DFT results

* ordered Sn$_{0.125}$Ge$_{0.125}$Si$_{0.75}$ (Cm, No. 8), 50% unlike-species pairs, Cm ordering: PET-OMat-S (machine-learned potential) ΔE relative to the P$\bar{4}$2m configuration -2.468 meV/atom
* Pb3SnSe4 (P4/mmm): GFN1-xTB (tight binding) isotropic shear modulus μ (Hill approximation) 48.31 GPa, Hill-averaged Young's modulus 124.5 GPa, C$_{11}$ 167.7 GPa, C$_{12}$ 134.2 GPa, C$_{13}$ -2.67 GPa, C$_{33}$ 290.3 GPa
* Sn2ZrTiO6 (Pmm2), +2% uniaxial strain along [001]: MACE-MPA-0 (machine-learned potential) atomic volume 15.2 Å³/atom
* N$_3$NbTi$_2$ (Fmmm, No. 69): vdW-DF-cx mean density of states in a window of roughly ±0.4 eV centred on E$_F$ 0.426 states/eV per atom
* InAlAsSb (R3m): DFT-PBEsol atomic volume 28.7 Å³/atom
* CsH$_6$TiTl (P3m1, No. 156): DFT-r2SCAN (remark: doubtful: it includes the strain energy of another functional's geometry) enthalpy of formation 0.04 eV per atom
* B1 SSc, +2% (001) biaxial strain, out-of-plane dimension fixed: MACE-MPA-0 (machine-learned potential) (remark: without LO-TO splitting) maximum zone-center phonon frequency (no LO-TO splitting) 282 cm^-1
* BMn$_3$N$_3$ (P4/mmm, No. 123), using the Zn$_3$BN$_3$ cell parameters: DFT-PBEsol mean NN distance 1.830 Å, average first-shell bond length around the Mn site 2.161 Å
* MoN$_2$Ti (P$\bar{6}$m2, No. 187): MACE-MPA-0 (machine-learned potential) enthalpy of formation -0.92 eV per atom
* CHf$_2$N$_2$Ti (I4/mmm, No. 139): DFT-PBEsol a-axis length 3.124 Å, c-axis length 13.53 Å, ρ 11.19 g/cm^3, mean NN distance 2.193 Å
* O$_5$SbTa (Cmcm, No. 63): DFT-HSE06 theoretical direct gap E$_g$,dir 2.921 eV
* ordered Mg$_{0.5}$Zn$_{0.5}$O (Cmmm, No. 65), -0.8% (001) biaxial strain: PET-OMAD-S (machine-learned potential) frequency of the lowest Γ-point optical mode (negative values denote imaginary frequencies) 64.89 cm^-1
* spinel Mg$_2$O$_4$Si, -1% uniaxial deformation along [001]: DFT-PBEsol strain energy 0.872 meV/atom, σ$_{uniaxial}$ (tensile > 0) -2.750 GPa
* zinc-blende ClCu: DFT-PBEsol bulk modulus B 64 GPa [experiment: bulk modulus 39.3 GPa (sphalerite)]
* BrInPSn (R3m, No. 160): optB88-vdW (remark: without LO-TO splitting) maximum zone-center phonon frequency (no LO-TO splitting) 195 cm^-1
* Ru9Pt (P-6m2): GFN1-xTB (tight binding) atomic volume 14.6 Å³/atom